Computed values

Within GGA-PBEsol, the (001) facet of CN2Zr3 in No. 71 (4.9 Å thin film) is found to have a density of states within about 0.2 eV of the Fermi level of 0.332 states/eV per atom.